First-principles data

At the r²SCAN ΔSCF on r²SCAN+rVV10 geometries level, a C atom (in a molecule with no bond to the surface; bonded to 2 H, C and S) of intact adsorbed BuSH on silanol-terminated SiO$_{2}$ (α-cristobalite, (101) face) with 4.9 single ≡Si–OH sites per nm² (coverage 0.61 per nm²) (remark: its lab check passed, but had no case like this) shows a binding energy E$_{b}$ of the carbon 1s level with respect to the vacuum level of the surface without adsorbates (calibrated to one measured line) of 291.00 eV.
According to rev-vdW-DF2 on r²SCAN+rVV10 geometries, one Ir adatom on unsupported monolayer graphene bearing a divacancy in the 555-777 configuration (remark: not checked against measurements) has an energy barrier for passing through the monolayer from the landing site of 1.83 eV.
At the harmonic transition-state theory on RPBE//rev-vdW-DF2 level, the reaction RuF4* → RuF3* + F* on Al-terminated RuAl(100) precovered with 4.7 I per nm² (1.07 nm² cell) (remark: the layer rearranges into a higher form than its reference, and a lower one may exist) shows a decadic logarithm of the forward rate coefficient in s⁻¹ at 200 °C of 5.0, a decadic logarithm of the forward rate coefficient in s⁻¹ at 300 °C of 6.5, a decadic logarithm of the forward rate coefficient in s⁻¹ at 400 °C of 7.5 and a lg(k$_{rev}$/s⁻¹) at 300 °C, site-normalised, unit coverages of -3.2.
According to transition-state theory on HSE06-D3(BJ)//r²SCAN+rVV10, butanethiol adsorbed on silicon (100)-(2×1) surface in which every dimer carries one OH group and one hydrogen atom (OH always on the same side of the row) (1.18 nm² cell) (remark: not checked against measurements) has an Arrhenius parameter E$_{a}$ of molecular desorption at 250 °C of 0.60 eV, a log10(k$_{des}$/s⁻¹) for molecular desorption at 150 °C of 10.6, a log10(k$_{des}$/s⁻¹) for molecular desorption at 250 °C of 12.0 and a log10(k$_{des}$/s⁻¹) for molecular desorption at 350 °C of 12.9.
At the r2SCAN level, the Σ5 (310)[001] symmetric tilt grain boundary in rock-salt TiC (remark: not checked against measurements) shows a work of separation from the relaxed surface energies of the pristine crystal of 2.47 J/m2 and a bulk cleavage energy on the grain boundary planes of 5.18 J/m2.
According to RPBE//rev-vdW-DF2, the surface step HCOOH* + F* → HCOO* + HF* on the (110) face of tungsten (remark: not checked against measurements) has a ΔE$_{r}$ (each adsorbed species calculated separately) of 0.44 eV.
According to PBE0-D3(BJ), the gas-phase reaction HfCp2F2 → HfCp2F + F has a Hf-F bond distance to the departing ligand in the reactant complex of 1.930 Å, a total Wiberg-Mayer bond order to the leaving ligand of 0.78, a relaxed force constant of the bond that breaks of 340 N/m, a q$_{Bader}$(LG), reactant (LG = leaving group) of -0.74 e and a D$_{e}$ (frozen fragment geometries) of 633 kJ/mol.
According to HSE06 on r²SCAN geometries, a Ga atom (bonded to 4 O; 2.76 Å from the defect) at an O vacancy holding two H (charge +2; as one H on metal and a hydroxyl; the missing O was bonded to 3 Ga; nearest metals Ga at 1.8 Å, Ga at 1.9 Å, Ga at 2.2 Å, Ga at 2.8 Å and Ga at 2.9 Å) in amorphous Ga2O3 (remark: such values missed their lab check; a learned potential made the glass; the sign means little, as η is near 1) has a quadrupole interaction constant C_Q of the ⁷¹Ga nucleus of 23.2 MHz.
At the r²SCAN+rVV10 level, single yttrium adatom on suspended monolayer MoSe$_{2}$ (1H polytype) without defects (at the transition state for passing through) shows an atom-to-midplane distance of the sheet of 1.03 Å, a Bader charge of Y of 1.64 e, a m$_{Hirshfeld}$(Y) of 0.13 Bohr magnetons, a net spin moment of 1 Bohr magnetons, a shortest Y-Se distance of 2.51 Å and a shortest Y-Mo distance of 2.73 Å.
At the CCSD(T)//ωB97X-D3(BJ) level, the gas-phase dissociative electron attachment e⁻ + GaMe2(nPr) → GaMe(nPr) + CH3⁻ (remark: not checked against measurements) shows a thermochemical threshold at 0 K of 3.21 eV.
At the r2SCAN level, B at the coincidence interface of Ru(0001) with Al-terminated α-Al2O3(0001) (most stable interstitial site, one solute atom per 0.76 nm², matched at 3:1 surface cells, rotated by 30°, Al2O3 strained by -1.6% and -1.6%) (remark: not checked against measurements; an idealized interface, with no sites tried inside the Al2O3; the cell's two interfaces act on each other across the thin layer; a lower structure may exist) shows a segregation energy relative to an interstitial site in bulk Ru (negative = favorable segregation) of -0.22 eV.
At the r²SCAN with spin–orbit coupling level, B2 Ir5 Sc2 Si1 [P4/mbm] (r2SCAN structure) shows a ballistic conductance per unit area across the (001) plane of 0.559 ×10¹⁵ S/m², a ballistic conductance per unit area across the (100) plane of 0.150 ×10¹⁵ S/m², a ballistic conductance per unit area across the (110) plane of 0.150 ×10¹⁵ S/m², a ballistic conductance per unit area across the (101) plane of 0.530 ×10¹⁵ S/m² and a ballistic conductance per unit area across the (111) plane of 0.505 ×10¹⁵ S/m².
According to LDA on r²SCAN+rVV10 geometries, Mg substituting for Zr at the 180° domain wall on (010) in ferroelectric orthorhombic (Pca2_1) ZrO$_{2}$ (with the tetragonal pattern reversed and the polar layers in register, which is locally Pbca, charge -2, defect at (0, 0, 0) of the non-polar parent's cell, one defect per 54 Å² of wall, wall moving with oxygen crossing the cation plane) (remark: not checked against measurements) has an activation energy for motion of an equal area of pristine domain wall of 0.690 eV.
According to binary-encounter-Bethe (BEB) theory on Hartree-Fock orbitals with an ωB97M-V threshold, gaseous InMe2(Me-amd) (name: (N,N'-dimethylacetamidinato)dimethylindium) (remark: not checked against measurements) has a peak electron-impact total ionization cross section (TICS) of 24.2 Å² and an electron impact energy at maximum σ$_{ion}$ of 76 eV.
At the rev-vdW-DF2 level, the elementary step H$_{2}$O* + O* → 2OH* on RhAl(110) with mixed Al/Rh termination (remark: this method missed its lab check) shows an activation energy relative to the separately adsorbed reactants of 0.31 eV.
According to r²SCAN+rVV10//rev-vdW-DF2, AlF$_{3}$ on Al/Ir-terminated IrAl(110) (remark: the same calculation in rev-vdW-DF2 missed its lab check) has a binding energy to the surface (negative if bound) of -2.48 eV and a formation energy E$_{f}$ with respect to solid aluminum and gaseous HF and H$_{2}$ of -6.27 eV.
According to ωB97M-V//ωB97X-D3(BJ), the electron-induced loss of a singly charged oxygen cation from gas-phase S(O)H leaving neutral SH and 2 free electrons (remark: not checked against measurements; unsure, as CCSD(T) disagrees) has a thermochemical threshold at 0 K of 18.02 eV.
At the LDA level, Y-substituted wurtzite Al$_{0.67}$Sc$_{0.33}$N (8.33% cation-site substitution) ((0001) film at +3% biaxial strain, one quasi-random Al28Sc16Y4N48 cell, single domain) (remark: not checked against measurements; functionals disagree widely) shows a 33 component of the piezoelectric stress tensor e of 4.58 C/m².
At the binary-encounter-Bethe (BEB) theory on Hartree-Fock orbitals with an ωB97M-V threshold level, gaseous Zr(vinyl)Cl3 (name: trichloro(vinyl)zirconium) (remark: not checked against measurements; Hartree-Fock's electronic state may differ from DFT's) shows a total electron-impact ionization cross section at 100 eV of 16.6 Å², a total electron-impact ionization cross section at 200 eV of 13.0 Å², a total electron-impact ionization cross section at 500 eV of 7.58 Å² and a total electron-impact ionization cross section at 1000 eV of 4.57 Å².
According to HSE06, an oxygen vacancy ($\mathrm{V_{O}}$) in sapphire (aluminum(III) oxide) (charge -1, spin 1/2, about C1 symmetry, nucleus: O with 4 Al at 1.84 to 2.04 Å, 2.04 Å from the atom with the most spin) (remark: this charge is never the stable one) has a ¹⁷O HFC principal value A$_{ii}$ (lowest in magnitude) of -45.0 MHz, a ¹⁷O A-tensor eigenvalue of intermediate magnitude of -45.1 MHz, a largest-magnitude principal value of the ¹⁷O hyperfine tensor of -62.0 MHz and a core-polarization contribution to the ¹⁷O isotropic hyperfine coupling constant of 3.71 MHz.
According to LAK on r²SCAN geometries, a Ga atom (neighbours O at 1.85, 1.86, 1.87 and 1.90 Å; nearest metal Zn at 2.85 Å; 2.44 Å from the defect) at interstitial H (charge +1; as a hydroxyl; nearest metals Ga at 2.4 Å, Zn at 2.6 Å, Zn at 2.8 Å, Ga at 2.8 Å and In at 3.0 Å) in amorphous InGaZnO_x (In/Ga/Zn molar ratio 1/1/2) (remark: such values missed their lab check; a learned potential made the glass) has a quadrupole interaction constant C_Q of the ⁷¹Ga nucleus of -18.3 MHz and an EFG asymmetry parameter η of 0.67.
At the rev-vdW-DF2//r²SCAN+rVV10 level, H2O adsorbed on graphite(0001) (coverage 0.77 per nm², intact) shows a ΔE$_{ads}$ (negative means binding) of -0.12 eV.
At the rev-vdW-DF2 level, Co(tmeda)Cl2 adsorbed on Co/Si-terminated CoSi(100) precovered with 14.1 Si per nm² (1.56 nm² cell, tmeda: tetramethylethylenediamine) (remark: the surface itself rearranges; an adsorbed state may be short-lived) shows a sum of net atomic Bader charges over the adsorbate of -0.75 e, a work function shift upon adsorption of -1.07 eV and a largest harmonic frequency of the adsorbed species of 3059 cm^-1.
According to PBE0-D3(BJ)//ωB97X-D3(BJ), the gas-phase ligand exchange Mo(CH2CHCH2)Cp(CO)2 + BH3 → MoHCp(CO)2 + BH2CH2CHCH2 (remark: not checked against measurements) has a TS enthalpy at 298 K relative to separated reactants (singlet pathway, step 1 of 2) of 32.6 kJ/mol.